r²SCAN predicts that the 90° Lomer dislocation in cubic GaAs [F-43m] (Burgers vector 1/2⟨110⟩, line along ⟨110⟩, glide plane (001), core structure: 5/7 ring, dipole array with cores 20 Å apart) (remark: the same calculation in HSE06 missed its lab check; the crystal between the cell's cores is strongly sheared) has a highest filled level above the bulk valence band (over both cores, with a bulk gap of 0.96 eV) of 0.24 eV and a lowest empty level above the bulk valence band (over both cores, with a bulk gap of 0.96 eV) of 0.36 eV. HSE06 on r²SCAN geometries gives the threading screw (c-type) dislocation in GaN [P63mc] (Burgers vector [0001], line along [0001], lowest core structure found, dipole array with cores 18 Å apart) (remark: this method missed its lab check) a highest filled level above the bulk valence band (with a bulk gap of 3.21 eV) of 1.11 eV and a lowest empty level above the bulk valence band (with a bulk gap of 3.21 eV) of 3.06 eV.